Calculated properties

crystal, space group, system, functional, remark, result
InGaZnO4 in the amorphous state, -, "In atom (bonded to 5 O; 3.93 Å from the defect) at interstitial H (charge -1; as H on metal; nearest metals Zn at 1.6 Å, Zn at 1.8 Å, In at 2.7 Å, In at 2.7 Å and Zn at 3.2 Å)", r2SCAN, "not checked against measurements; a learned potential made the glass; usually not the lowest form at this charge; includes a lasting rearrangement of the glass; without the cell's charged background, about 0.2 eV higher per unit of positive charge; with the core hole its sign may differ", initial-state In 1s core-level binding energy shift relative to the In average in the defect-free film -0.28 eV; defect-induced initial-state shift in the In 1s binding energy of the same atom -0.09 eV
gas-phase reaction MgCp(iBu) → MgCp + iBu, -, -, PBE0-D3(BJ), not checked against measurements, bond-breaking enthalpy at 298 K 239.6 kJ/mol; ΔS of reaction at T = 298 K and p = 1 bar 167 J/(mol K)
pristine tetragonal SrTiO3(001) with SrO termination, -, "etch step *OH + *OH → *O + H2O(g) (H2O forming from OH and a neighbouring OH; once the site has reacted with 2 HCl), 1.21 nm² supercell", r2SCAN+rVV10, the saddle covers only a later part of the step, transition-state Bader charge of the reacting Ti atom 2.27 e; transition-state Bader charge of the reacting H atom 0.62 e
"silanol-terminated SiO2 (α-cristobalite, (101) face) with 4.9 single ≡Si–OH sites per nm²", -, "Hf atom (in C12H15HfO; bonded to O and 10 C, and to O of the surface) of the adsorbed product of the step O-Hf(MeCp)2(OMe)* + H2O → O-Hf(MeCp)2(OH)* + MeOH (earlier: Hf(MeCp)2Me(OMe) binds at O-H and loses Me as CH4), at a coverage of 0.61/nm²", PBEsol ΔSCF on r2SCAN+rVV10 geometries, not checked against measurements; the product may have lower forms; less sure for a transition metal in a compound, core-level Hf 4f7/2 binding-energy shift (relative to Hf bonded to O and 11 C in gaseous Hf(MeCp)2Me(OMe)) 1.05 eV
"AB-type thermal ALD of Rh on Rh(111) (A = [RhCl(CO)2]2, B = CH3CH(CH3)OH)", -, "doses: 10 Pa for 2 s then 100 Pa for 10 s, with 5 s purges", a mean-field microkinetic model on optB88-vdW//rev-vdW-DF2 (worse than guessing on published processes), "this model missed its lab check; the model has no sink for the precursor's carbon, so any that stays limits growth; unlimited, CVD-like growth from an endless supply of gas", net growth per cycle (GPC) of Rh at 300 °C 3.9 atoms/nm²; net growth per cycle (GPC) of Rh at 400 °C 200 atoms/nm²
cubic RuSi (ruthenium monosilicide), "Pm-3m, No. 221", "isolated 0.62 nm thick (110) slab, 3 monolayers", RPBE on rescaled r2SCAN geometries, not checked against measurements, "E − E_bulk per atom at 0 K 0.389 eV atom⁻¹; energy relative to bulk, normalised to the nominal surface area (T = 0 K) 1.52 J m-2"
reaction WCl3(g) + e⁻ → WCl2(g) + Cl⁻(g), -, -, r2SCAN-D4//ωB97X-D3(BJ), not checked against measurements; a ground state's spin is unsure, 0 K thermochemical limit for the reaction 0.95 eV
tetragonal MoSi2 (moly disilicide), "I4/mmm, No. 139", "C11b-type, sheared along [100] on the (001) plane, remaining stresses relaxed to zero", RPBE, -, shear stress (true) at 1.4% applied shear strain 2.67 GPa; shear stress (true) at 3.5% applied shear strain 6.65 GPa; shear stress (true) at 7% applied shear strain 13.0 GPa; shear stress (true) at 10.5% applied shear strain 18.8 GPa; shear stress (true) at 14% applied shear strain 24.0 GPa; shear stress (true) at 17.5% applied shear strain 28.6 GPa
Si dangling bond backed by two C and one N near the nitrided SiO2/4H-SiC(11-20) interface, -, "0.6 Å into the 4H-SiC from interface 1, total charge 0, reaction: Si-H + HCl → Si-Cl + H2", HSE06 + transition-state theory with a kT/h prefactor, one path at one site in one model; not checked against measurements, "log10 of the forward rate constant (s⁻¹) from the ZPE-corrected barrier at 125 °C 5.0; log10 of the forward rate constant (s⁻¹) from the ZPE-corrected barrier at 400 °C 8.5; log10 kr (s⁻¹, ZPE-corrected, T = 125 °C) -7.6; log10 kr (s⁻¹, ZPE-corrected, T = 400 °C) 1.0"
gaseous TeH(SiMe3)⁺, -, "doublet, cation of: hydrido(trimethylsilyl)tellurium", ωB97X-D3(BJ), -, center–ligand internuclear distance R(Te–H) 1.656 Å; tellurium–silicon distance 2.615 Å; bond angle ∠(H–Te–Si) 93 deg
gas-phase oxidative addition Ir(MeCp) + CH3CH2I → Ir(C2H5)(MeCp)I, -, -, ωB97X-D3(BJ), -, "q(Ir) (Hirshfeld, reactant 1) 0.03 e; d(C–I) of the reacting bond in the second reactant 2.13 Å; C-I Mayer BO (reacting bond, reactant 2) 1.03; second reactant's Hirshfeld charge on the reaction-site carbon atom -0.08 e"
AlCTa2 MAX phase, "P63/mmc, No. 194", -, r2SCAN+SOC + Boltzmann transport, the same calculation in r2SCAN missed its lab check, "ρa(373 K), phonon-limited 15.9 μΩ·cm; ρc(373 K), phonon-limited 110 μΩ·cm; directionally averaged electron-phonon resistivity at 373 K 22.3 μΩ·cm"
aqueous-phase deprotonation reaction C2H9N2⁺ → C2H8N2 + H⁺, -, "ligand, in any protonation state: ethylenediamine", ωB97M-V/SMD//B3LYP-D4 with 12 explicit outer waters plus a DLPNO-CCSD(T) correction found without them, the method's mean absolute error on like measurements is 1.0 log units; a structure keeps a stray imaginary mode, pKa (25 °C) 10.6
orthorhombic TiSi2 (titanium disilicide), "Cmcm, No. 63", "H bound to the Si vacancy, lowest-energy Si site, H coordinated by 3 Ti and 3 Si, vacancy formation energy included, H referenced to H2 gas and Si to the pure element", PBEsol on rescaled r2SCAN geometries, not checked against measurements, solution energy without ZPE correction 0.99 eV; dissolution energy with r2SCAN zero-point correction 1.00 eV
SCl⁻ formation by electron attachment to gas-phase SFCl with loss of a neutral fluorine atom, -, -, CCSD(T)//ωB97X-D3(BJ), not checked against measurements, 0 K thermochemical limit for the reaction 0.99 eV
"SiH4 adsorbed on GaAs(100)-(2×2), ending in As-S pairs", -, "coverage 0.78 per nm², intact", r2SCAN+rVV10, not checked against measurements, "adsorption energy, negative when adsorption is favourable -0.30 eV"
Si0.5Ge0.5(100)-(2×1):H with one H per dimer atom, -, "surface Si atom (bonded to Si and 2 Ge, and to Hf of the adsorbate; 0.1 Å above the adsorbate-free surface's top heavy atom) beside the adsorbed product of the step Si-H* + Hf(NMe2)4 → Si-Hf(NMe2)3* + HNMe2, at a coverage of 0.82/nm²", r2SCAN on r2SCAN+rVV10 geometries, one random arrangement of the alloy; the product may have lower forms, "ground-state q_Bader(Si) -0.11 e; QTAIM charge of Si in the presence of the core hole, including the hole's charge -0.97 e"
amorphous Si3N4 surface with 4.3 NH2 nm⁻² and 4.3 NH nm⁻², -, "reaction Ru(tmm)(CO)3 → Ru(tmm)(CO)2* + CO (Ru(tmm)(CO)3 = tricarbonyl(trimethylenemethane)ruthenium) at a full inhibitor layer of butylamine (bound by BuNH2 → C4H11N*; 1.7 per nm²), surface cell area 1.16 nm²", HSE06-D3(BJ)//r2SCAN+rVV10, not checked against measurements; its edge-sharing tetrahedra may be unusually reactive; one patch of a glass that a learned potential made; the reference layer relaxed to a lower form; the slab has a lower form, "reaction energy before product desorption, relative to the separated reactants 0.23 eV; reaction energy to the fully separated products, referenced to the separated reactants 0.33 eV"
monoclinic hafnium(IV) oxide, -, "titanium-on-hafnium substitution next to an oxygen interstitial, global-minimum configuration found for each charge state", DD-r2SCAN, not checked against measurements, "transition level ε(0/+) measured from the VBM 1.57 eV; dε(+1/0)/dP, referenced to the VBM -39 meV/GPa; rate of change with pressure of EC − ET for the (+1/0) level 47 meV/GPa"
clean W(110), -, "C atom (in C6H17N3Si; bonded to 3 H and N; C-N 1.45 Å) of reacted SiH(NMe2)3 (split into C6H18N3Si (on W) and H (on W)), at a coverage of 0.88/nm²", r2SCAN on r2SCAN+rVV10 geometries, other products may be lower; the hole is probably overscreened in this small cell, "QTAIM charge of C in the presence of the core hole, including the hole's charge -0.76 e; change in adsorbate Bader electron population from the ground state to the core-hole state (overestimates electron transfer) 0.50"
non-crystalline In–Ga–Zn oxide with [In]:[Ga]:[Zn] = 2:2:1, -, "O atom (bonded to 1 In and 2 Ga; 2.52 Å from the defect) at interstitial H (charge +1; as a hydroxyl; nearest metals Ga at 2.4 Å, Zn at 2.6 Å, In at 2.7 Å, Ga at 2.8 Å and In at 2.9 Å)", r2SCAN, "not checked against measurements; a learned potential made the glass; without the cell's charged background, about 0.2 eV higher per unit of positive charge; with the core hole its sign may differ", initial-state O 1s core-level binding energy shift relative to the O average in the defect-free film -0.08 eV; defect-induced initial-state shift in the O 1s binding energy of the same atom 0.10 eV
polar-oriented GaN with Si3N4 overlayers, -, N atom (bonded to 3 Si at 1.64 to 1.80 Å; 2.9 Å from the defect's centre; 4.3 Å into the amorphous Si3N4 from the interface at the Ga face (0001) of GaN) at an N vacancy (charge +1; 5.1 Å into the amorphous Si3N4 from the interface at the Ga face (0001) of GaN) in a stack, PBEsol ΔSCF on HSE06 geometries, atoms' shifts narrowly missed their lab check; one small model of the interface; includes a wider rearrangement of the stack; atoms move off their sites; includes this model's interface dipole, "ΔEB(N 1s), final-state component, referred to the average line inside the GaN in the defect-free structure 0.67 eV"
non-crystalline In–Ga–Zn oxide with [In]:[Ga]:[Zn] = 2:1:1, -, "O atom (of a hydroxyl; neighbours Zn at 1.91 Å (which has 4 O), Zn at 2.00 Å (3 O); H at 0.979 Å; 0.98 Å from the defect) at interstitial H (charge -1; as a hydroxyl; nearest metals Zn at 2.5 Å, Zn at 2.6 Å, In at 2.6 Å, In at 2.8 Å and Ga at 2.8 Å)", LAK on r2SCAN geometries, "such values missed their lab check; a learned potential made the glass; metals trap two of the electrons, and in HSE06 such forms are almost never as stable as charge +1; includes a lasting rearrangement of the glass", nuclear quadrupole coupling constant C_Q of ¹⁷O -6.09 MHz; electric-field-gradient (EFG) asymmetry η 0.58
the reaction CH3OH* + O* → CH3O* + OH* on Mo(321), -, -, harmonic transition-state theory on rev-vdW-DF2, this method missed its lab check on barriers; no saddle was found on the path, log10 of the reverse reaction rate per site in s⁻¹ at unit coverages and 300 °C 4.6
TiAlN2, I41/amd, "O trapped at a vacancy of Ti, O next to 1 N and 1 Al, one Al atom moved from its own site to a site of Ti, host N displaced off the lattice sites, including the vacancy's formation, O taken from H2O with release of H2, removed Ti referred to the pure element", r2SCAN+rVV10 on rescaled r2SCAN geometries, not checked against measurements; a site further from the vacancy may bind it more, solution energy without ZPE correction 5.33 eV; dissolution energy with r2SCAN zero-point correction 5.13 eV
amorphous In2O3, -, "O atom (bonded to 3 In; 2.83 Å from the defect) at an O vacancy (charge +2; the missing O was bonded to 3 In; nearest metals In at 2.4 Å, In at 2.6 Å, In at 2.8 Å, In at 3.8 Å and In at 3.9 Å)", HSE06 on r2SCAN geometries, such values missed their lab check; a learned potential made the glass, nuclear quadrupole coupling constant C_Q of ¹⁷O 5.73 MHz
Si (elemental silicon), -, "interstitial zinc, charge +1, spin 1/2, about Td symmetry, nucleus: Si with 4 Si at 2.35 to 2.36 Å, 4.54 Å from the atom with the most spin, mean of 12 alike", DD-PBE0 on HSE06 geometries, probably depends on the cell's size; the isotropic part lacks core polarization, ²⁹Si a_iso -2.50 MHz; anisotropic ²⁹Si hyperfine constant b (A∥ = a + 2b) -0.92 MHz
chlorine interstitial defect in amorphous In-Ga-Zn oxide of metal composition In:Ga:Zn = 4:2:3, -, "site optimized at q = -1 to chloride, Cl bound to Zn, In and In neighbors at 2.39, 2.78 and 2.82 Å respectively, εF at the CBM, Cl chemical potential from ½Cl2", r2SCAN, a learned potential made the glass; not checked against measurements; one site in one model, "defect formation energy, q = -1 -1.46 eV"
gas-phase reaction Nb(OiPr)5 → Nb(OH)(OiPr)4 + propene, -, -, r2SCAN-D4//PBE0-D3(BJ), not checked against measurements, one-step activation enthalpy at 298 K 209.6 kJ/mol
a-TiO2 slab with 4.1 surface OH per nm², -, "reaction [C4H9S]* + Ru(tmm)(CO)3 → [C4H9S]Ru(tmm)(CO)2* + CO (Ru(tmm)(CO)3 = tricarbonyl(trimethylenemethane)ruthenium) at a full inhibitor layer of butanethiol (bound by BuSH + OH* → C4H9S* + H2O; 2.7 per nm²), surface cell area 1.46 nm²", HSE06-D3(BJ)//r2SCAN+rVV10, not checked against measurements; one patch of a glass that a learned potential made, "reaction energy before product desorption, relative to the separated reactants 0.35 eV; reaction energy to the fully separated products, referenced to the separated reactants 0.20 eV"
reaction SnH2Cl2(g) + e⁻ → SnH2Cl(g) + Cl⁻(g), -, -, PBE0-D3(BJ)//ωB97X-D3(BJ), not checked against measurements, 0 K thermochemical limit for the reaction 0.33 eV
"ZrO2 (polar orthorhombic, Pca2_1) with Ca on 3.12% of cation sites and O-site vacancies of which 1.56% of O sites are compensating and 3.12% uncompensated", -, "fully relaxed (zero stress), one Zr31CaO61 SQS realization, single ferroelectric domain, Voigt axes 1 ∥ long lattice vector and 3 ∥ P counted from fluorite", r2SCAN+rVV10, not checked against measurements, elastic constant C11 349 GPa; elastic constant C22 360 GPa; elastic constant C33 349 GPa; elastic constant C23 122 GPa; elastic constant C13 114 GPa; elastic constant C12 143 GPa